Simulation summary

formula, space group, method, remark, ΔHf [eV per atom], lab value
CGeSiSn, #25, PET-MAD-S 1.6 (machine-learned potential), -, 0.45, -
Ca4FeO8V, #65, PBE+U, -, -2.84, -
Nb2Mo2S3Se5, P3m1, PBEsol, doubtful: it includes the strain energy of another functional's geometry, -0.85, -
Ag2ZnPbS4, I-42m, SevenNet-0 (machine-learned potential), -, -0.26, -
ordered Ba0.5Sr0.5Ga2, #47, PBEsol, doubtful: it includes the strain energy of another functional's geometry, -0.49, -
Cr3Ga4Pt9, #123, PBE, -, -0.41, -
ordered Hf0.25Zr0.75O2, #71, PBE, -, -3.42, -
NbSi4Ti2Zr, #6, r2SCAN+rVV10, doubtful: it includes the strain energy of another functional's geometry, -0.80, -
Au4InSn, #5, PBE, doubtful: this method may have relaxed the cell to another structure than the given one, -0.07, -
HfN2V, #123, r2SCAN, not the ground state; doubtful: it includes the strain energy of another functional's geometry, -1.65, -
C2Co3Fe3Pb2, #47, optB86b-vdW, doubtful: it includes the strain energy of another functional's geometry, 0.22, -
IIn2Sb, #186, LDA, doubtful: it includes the strain energy of another functional's geometry, -0.15, -
Mn2CuCdSb2, R3m, PET-OMat-S (machine-learned potential), -, 0.25, -
rutile O2V, -, PW91, doubtful: it includes the strain energy of another functional's geometry, -2.51, "formation enthalpy = -713 kJ/mol, or -2.46 eV/atom (tetragonal)"
InAlN2, P3m1, LDA, -, -0.81, -
Ge3PbSi2, #119, r2SCAN, -, 0.16, -
In8S3Se3Te2, #156, MACE-MPA-0+D3(BJ) (machine-learned potential), -, -0.46, -
ordered Mg0.5Zn0.5Te, #156, SevenNet-l3i5 (machine-learned potential), -, -0.67, -
AlCo6W, #187, PBE, -, -0.10, -
Ba3CdO9Ta2, #164, PBE, -, -2.74, -
Janus SnSSe, P3m1, LDA, -, -0.40, -
ordered Sn0.2Ge0.8Te, #139, r2SCAN, doubtful: it includes the strain energy of another functional's geometry, -0.03, -
Al2GaInS6, #8, PBE, -, -0.78, -
ordered Sc2Se0.75Te0.25, #156, r2SCAN, doubtful: it includes the strain energy of another functional's geometry, -1.03, -